| compound | system | method | remark | ¹⁷O quadrupolar coupling constant C_Q [MHz] |
|---|---|---|---|---|
| amorphous Ga-Zn oxide (Ga:Zn = 5:1) | O atom (bonded to 3 Ga; to 2 Ga without the defect; 3.46 Å from the defect) at an O vacancy holding two H (charge 0; as two H on metals; the missing O was bonded to 3 Ga; nearest metals Ga at 1.9 Å, Ga at 2.1 Å, Ga at 2.6 Å, Ga at 3.0 Å and Ga at 3.4 Å) | HSE06 on r2SCAN geometries | such values missed their lab check; a learned potential made the glass | 5.25 |
| amorphous In-Ga-Zn oxide (In:Ga:Zn = 3:1:1) | O atom (bonded to 2 In and 1 Ga; 2.56 Å from the defect) at an O vacancy holding one H (charge +1; as H on metal; the missing O was bonded to 2 In, 1 Ga and 1 Zn; nearest metals Ga at 1.7 Å, In at 2.2 Å, In at 2.3 Å, Zn at 2.7 Å and Ga at 3.2 Å) | HSE06 on r2SCAN geometries | such values missed their lab check; a learned potential made the glass; includes a lasting rearrangement of the glass | 5.87 |